First-principles data

[HSE06 hybrid DFT] β-Ga₂O₃, Be_Ga-C_O associate, in its lowest form at each charge (remark: not checked against measurements): defect relaxation volume in charge state +1 at E_F = E_VBM = 4.1 Å^3, relaxation volume ΔV_rel of the +1 charge state, Fermi energy at the conduction band edge = 11.5 Å^3, linear strain dependence of the formation energy under in-plane biaxial tension on (001), defect charge +1, Fermi level pinned at the valence band edge = -31 meV/%, dE^f/dε under [100] uniaxial tension, charge state +1, E_F = E_V = -8 meV/%
[HSE06 hybrid DFT] 4H-SiC, B_C-Si_C associate, in its lowest form at each charge (remark: not checked against measurements): defect relaxation volume in charge state -1 at E_F = E_VBM = 20.6 Å^3, relaxation volume ΔV_rel of the -1 charge state, Fermi energy at the conduction band edge = 20.3 Å^3, linear strain dependence of the formation energy under in-plane biaxial tension on (001), defect charge -1, Fermi level pinned at the valence band edge = -497 meV/%, rate of change of the formation energy with uniaxial-stress tensile strain along [100], q = -1, Fermi energy at the valence band edge, lowest value over orientations = -201 meV/%, strain coefficient of the formation energy (tension positive) for uniaxial loading along [100] with free lateral relaxation, most positive over orientations, charge -1, Fermi level at E_V = -189 meV/%
[HSE06 hybrid DFT] HfO₂ (No. 29), C_O-Ta_Hf associate, in its lowest form at each charge (remark: not checked against measurements): defect relaxation volume in charge state -1 at E_F = E_VBM = 3.0 Å^3, relaxation volume ΔV_rel of the -1 charge state, Fermi energy at the conduction band edge = 1.6 Å^3, linear strain dependence of the formation energy under in-plane biaxial tension on (001), defect charge -1, Fermi level pinned at the valence band edge = -36 meV/%, dE^f/dε under [100] uniaxial tension, charge state -1, E_F = E_V = -1 meV/%
[HSE06 hybrid DFT] corundum (Al₂O₃), Cl_O-Ge_Al associate, in its lowest form at each charge (remark: not checked against measurements): defect relaxation volume in charge state -1 at E_F = E_VBM = 25.3 Å^3, relaxation volume ΔV_rel of the -1 charge state, Fermi energy at the conduction band edge = 17.1 Å^3
[DD-r2SCAN] rutile GeO2 (P42/mnm), Al on Ge's site next to Al on Ge's site, in its lowest form at each charge (remark: not checked against measurements): defect relaxation volume in charge state -1 at E_F = E_VBM = 0.4 Å^3, relaxation volume ΔV_rel of the -1 charge state, Fermi energy at the conduction band edge = -7.9 Å^3
[r2SCAN meta-GGA] cubic Y2O3 (Ia-3), F on O's site next to Zr on Y's site, in its lowest form at each charge (remark: not checked against measurements): defect relaxation volume in charge state +1 at E_F = E_VBM = -2.4 Å^3, relaxation volume ΔV_rel of the +1 charge state, Fermi energy at the conduction band edge = 1.9 Å^3
[r2SCAN meta-GGA] sphalerite (ZnS), Ag_Zn, in its lowest form at each charge (remark: not checked against measurements): defect relaxation volume in charge state +1 at E_F = E_VBM = 7.3 Å^3, relaxation volume ΔV_rel of the +1 charge state, Fermi energy at the conduction band edge = 16.6 Å^3, biaxial strain coefficient of the defect formation energy ((001) plane, tensile positive), lowest value over all orientations, charge state +1, Fermi energy at the valence-band edge = -50 meV/%, largest (most positive) strain derivative of the formation energy among defect orientations, (001) biaxial tension, charge state +1, Fermi level at the valence band maximum = -18 meV/%, rate of change of the formation energy with uniaxial-stress tensile strain along [110], q = +1, Fermi energy at the valence band edge, lowest value over orientations = -26 meV/%, strain coefficient of the formation energy (tension positive) for uniaxial loading along [110] with free lateral relaxation, most positive over orientations, charge +1, Fermi level at E_V = -9 meV/%
[DD-r2SCAN] GaAs, Cd_Ga, in its lowest form at each charge: defect relaxation volume in charge state -1 at E_F = E_VBM = 9.6 Å^3, relaxation volume ΔV_rel of the -1 charge state, Fermi energy at the conduction band edge = -8.7 Å^3, linear strain dependence of the formation energy under in-plane biaxial tension on (001), defect charge -1, Fermi level pinned at the valence band edge = -51 meV/%, dE^f/dε under [110] uniaxial tension, charge state -1, E_F = E_V = -25 meV/%
[r2SCAN meta-GGA] MgO (Fm-3m), Ti on Mg's site next to a vacancy of O, in its lowest form at each charge (remark: not checked against measurements): defect relaxation volume in charge state +1 at E_F = E_VBM = 3.5 Å^3, relaxation volume ΔV_rel of the +1 charge state, Fermi energy at the conduction band edge = 13.3 Å^3
[DD-r2SCAN] ZrSiO4 (I41/amd), Al on Si's site next to interstitial H, in its lowest form at each charge (remark: not checked against measurements): defect relaxation volume in charge state +1 at E_F = E_VBM = 6.3 Å^3, relaxation volume ΔV_rel of the +1 charge state, Fermi energy at the conduction band edge = 10.6 Å^3
[r2SCAN meta-GGA] Ge, Hg_Ge, in its lowest form at each charge: defect relaxation volume in charge state -1 at E_F = E_VBM = 10.6 Å^3, relaxation volume ΔV_rel of the -1 charge state, Fermi energy at the conduction band edge = 3.1 Å^3, linear strain dependence of the formation energy under in-plane biaxial tension on (001), defect charge -1, Fermi level pinned at the valence band edge = -62 meV/%, rate of change of the formation energy with uniaxial-stress tensile strain along [110], q = -1, Fermi energy at the valence band edge, lowest value over orientations = -56 meV/%, strain coefficient of the formation energy (tension positive) for uniaxial loading along [110] with free lateral relaxation, most positive over orientations, charge -1, Fermi level at E_V = -5 meV/%
[HSE06 hybrid DFT] rhombohedral perovskite AlLaO₃, Ca_La-F_O associate, in its lowest form at each charge (remark: rough, as the host's stress is far from linear; depends on the cell's size; not checked against measurements): relaxation volume ΔV_rel of the 0 charge state = -1.5 Å^3, slope of the defect formation energy versus biaxial strain in the (001) plane (tensile positive) for charge state 0 = 225 meV/%, rate of change of the formation energy with uniaxial-stress tensile strain along [100], q = 0, lowest value over orientations = 47 meV/%, dE_f/dε for uniaxial stress ∥ [100] (ε > 0 in tension, q = 0, max. over orientations) = 54 meV/%
[HSE06 hybrid DFT] InP, Bi_In, in its lowest form at each charge: defect relaxation volume in charge state +2 at E_F = E_VBM = 11.8 Å^3, relaxation volume ΔV_rel of the +2 charge state, Fermi energy at the conduction band edge = 40.1 Å^3, linear strain dependence of the formation energy under in-plane biaxial tension on (001), defect charge +2, Fermi level pinned at the valence band edge = -47 meV/%, dE^f/dε under [110] uniaxial tension, charge state +2, E_F = E_V = -23 meV/%
[DD-r2SCAN] Si, Bi_Si-C_Si associate, in its lowest form at each charge: defect relaxation volume in charge state +1 at E_F = E_VBM = -7.3 Å^3, relaxation volume ΔV_rel of the +1 charge state, Fermi energy at the conduction band edge = -10.0 Å^3, linear strain dependence of the formation energy under in-plane biaxial tension on (001), defect charge +1, Fermi level pinned at the valence band edge = 57 meV/%, rate of change of the formation energy with uniaxial-stress tensile strain along [110], q = +1, Fermi energy at the valence band edge, lowest value over orientations = 17 meV/%, strain coefficient of the formation energy (tension positive) for uniaxial loading along [110] with free lateral relaxation, most positive over orientations, charge +1, Fermi level at E_V = 36 meV/%
[HSE06 hybrid DFT] GaN, Li_Ga-S_N associate, in its lowest form at each charge (remark: not checked against measurements): defect relaxation volume in charge state +1 at E_F = E_VBM = 12.7 Å^3, relaxation volume ΔV_rel of the +1 charge state, Fermi energy at the conduction band edge = 18.8 Å^3, linear strain dependence of the formation energy under in-plane biaxial tension on (001), defect charge +1, Fermi level pinned at the valence band edge = -320 meV/%, rate of change of the formation energy with uniaxial-stress tensile strain along [100], q = +1, Fermi energy at the valence band edge, lowest value over orientations = -113 meV/%, strain coefficient of the formation energy (tension positive) for uniaxial loading along [100] with free lateral relaxation, most positive over orientations, charge +1, Fermi level at E_V = -101 meV/%
[r2SCAN meta-GGA] baddeleyite (ZrO₂), Ge_Zr-Si_Zr associate, in its lowest form at each charge (remark: not checked against measurements): defect relaxation volume in charge state +1 at E_F = E_VBM = -2.3 Å^3, relaxation volume ΔV_rel of the +1 charge state, Fermi energy at the conduction band edge = -2.2 Å^3